First-principles data

When the reaction PhCOOH → C7H5O2* + H* (by O-H scission, opening one of the surface's Si-N bonds; PhCOOH = benzoic acid) on amorphous Si₃N₄ film surface with NH₂ and NH site densities of 4.3 and 4.3 nm⁻², respectively (slab cell with a surface area of 1.16 nm²) is calculated with ωB97M-V//r2SCAN+rVV10 (remark: r2SCAN+rVV10 missed its lab check on barriers; its edge-sharing tetrahedra may be unusually reactive; one patch of a glass that a learned potential made; the saddle covers only part of the step; the slab has a lower form), the activation barrier from the adsorbed state is 0.42 eV and the energy of the transition state with respect to the separated reactants is -0.72 eV.
When the reaction O-H* + Hf(OiPr)4 → O-Hf(OiPr)3* + iPrOH (Hf(OiPr)4 = tetraisopropoxohafnium) at a full inhibitor layer of bis(dimethylamino)dimethylsilane (bound by SiMe2(NMe2)2 + H* → SiC4H12N* + C2H7N; 2.1 per nm²), less one molecule per cell, on a-SiO₂ with an OH site density of 4.1 sites/nm² (slab cell with a surface area of 1.45 nm²) is calculated with r2SCAN+rVV10 (remark: not checked against measurements; an unconfirmed saddle; crowded by its periodic images; one patch of a glass that a learned potential made; the reference layer relaxed to a lower form; the slab has a lower form), the activation barrier from the adsorbed state is 0.15 eV.
When the reaction O-H* + ZnEt2 → O-ZnEt* + C2H6 (first ligand exchange) on monoclinic HfO₂(-111) with hydroxyl coverages of 2.3 OH/nm² (terminal) and 2.3 OH/nm² (bridging) (lateral cell area of 1.31 nm²) is calculated with r2SCAN+rVV10 (remark: this method missed its lab check on barriers; a higher saddle may lie on the way), the activation energy from the adsorbed state is 1.03 eV, the ETS − E(separated reactants) is -0.57 eV, the Ea,rev (from adsorbed products) is 1.32 eV and the overall reaction barrier, maximum energy rise from any state to a subsequent state, including product desorption is 1.03 eV.
When the reaction GeH3SiH3(g) + H* → SiH3* + GeH4(g) (exchange with a surface group; the two bonds swap partners) at a surface Ge atom next to Ge on H/Si(001)-(2×1) surface (lateral cell size 2.36 nm²) is calculated with r2SCAN+rVV10 (remark: not checked against measurements), the activation energy from the adsorbed state is 2.18 eV, the barrier height measured from the separated reactants is 1.83 eV, the activation barrier for the reverse reaction, starting from the adsorbed products is 2.27 eV and the effective barrier with desorption included (largest climb from any state to a later one along the reaction path) is 2.18 eV.
We ran HSE06-D3(BJ)//r2SCAN+rVV10 on the reaction GeH4(g) → GeH3* + H* (dissociative adsorption) at two neighbouring atoms of a step's edge (bare Si and bare Si) on otherwise H-terminated Si(001)-(2×1) with nonrebonded SB steps (lateral cell area of 4.73 nm²) (remark: r2SCAN+rVV10 missed its lab check on barriers; a spin crossing wasn't calculated) and found that its activation energy from the adsorbed state is 0.12 eV, its ETS − E(separated reactants) is -0.22 eV, its energy barrier of the reverse step is 2.37 eV and its overall energy barrier (largest rise from any state to a later one) is 0.12 eV.
We ran ωB97M-V//r2SCAN+rVV10 on the reaction C4H12NSi* + H2O → C4H13NOSi + H* at a full inhibitor layer of bis(dimethylamino)dimethylsilane (bound by SiMe2(NMe2)2 + H* → SiC4H12N* + C2H7N; 1.8 per nm²) on a-Al₂O₃ with an OH site density of 7.2 sites/nm² (slab cell with a surface area of 1.11 nm²) (remark: r2SCAN+rVV10 missed its lab check on layers' densities and losses; a higher saddle may lie on the way; one patch of a glass that a learned potential made; the slab has a lower form) and found that its activation barrier from the adsorbed state is 1.96 eV and its energy of the transition state with respect to the separated reactants is 1.10 eV.
When the reaction Si-C + NH3 → Si-NH2 + H-C of one molecule with one Si-C bond in organosilicate glass (SiCOH) with 25% of its bridges as Si-CH₂-Si (Si₃₂C₁₆O₄₈H₃₂ model) (for the bond that gave the lowest TS in the search) is calculated with PBE0-D3(BJ) on r2SCAN+rVV10 geometries (remark: barely checked against measurements; the glass is a bond-switching model; probably about 0.2 eV too low, to judge by coupled cluster on molecules), the energy barrier relative to the most stable pre-reaction complex at the bond is 0.74 eV.
We ran optB88-vdW//r2SCAN+rVV10 on the reaction OH* + aniline → NHPh* + H2O on Cu₂O(100) with 5.6 bridging OH per 100 Å² (model for the native oxide on copper) (slab cell with a surface area of 1.43 nm²) (remark: r2SCAN+rVV10 missed its lab check on barriers) and found that its activation barrier from the adsorbed state is 0.70 eV and its energy of the transition state with respect to the separated reactants is -0.21 eV.
We ran rev-vdW-DF2//r2SCAN+rVV10 on the reaction C (second layer) + Si (top layer) → C (top layer) + Si (second layer) (direct exchange between the top two layers; the two bonded atoms swap places directly, with no adatom or vacancy to help) on H-covered Si(001)-2×1 (2.36 nm² cell) (remark: not checked against measurements; a spin crossing wasn't calculated; a structure isn't fully relaxed; its electronic state is in doubt) and found that its activation energy barrier (Ea) is 2.78 eV and its energy barrier of the reverse step is 3.16 eV.
When the reaction Mo(NMe2)4 → C8H23MoN4* + H* (by C-H scission, on the surface's metal atoms; Mo(NMe2)4 = tetrakis(dimethylamido)molybdenum) at a full inhibitor layer of acetic acid (bound by AcOH → C2H3O2* + ½ H2; 5.6 per nm²) on clean TiN (100) facet (slab cell with a surface area of 1.78 nm²) is calculated with optB88-vdW//r2SCAN+rVV10 (remark: not checked against measurements; from a constrained structure, not a true saddle; its electronic state is in doubt), the activation barrier from the adsorbed state is 3.37 eV.
We ran r2SCAN+rVV10 on the reaction CH3* + H* → CH4(g) (recombinative desorption) at two neighbouring top atoms (Ga-CH3 and Ga-H) on otherwise H-passivated GaN(0001) slab in which one In replaces the nearest like top-layer atom not bonded to the reactive site (θ_H = 0.75 ML, cell area 1.05 nm²) (remark: this method missed its lab check on barriers) and found that its activation energy barrier (Ea) is 2.55 eV and its Ea,rev (from adsorbed products) is 0.51 eV.
We ran RPBE//r2SCAN+rVV10 on the reaction PH3(g) → PH2* + H* (dissociative adsorption) at the two atoms of one dimer (bare Si and bare Si) on clean Si(001)-(2×1) with a subsurface Sn atom under the reaction site (lateral cell area of 2.36 nm²) (remark: r2SCAN+rVV10 missed its lab check on barriers; the adsorbed state is at another site) and found that its activation energy from the adsorbed state is 0.69 eV.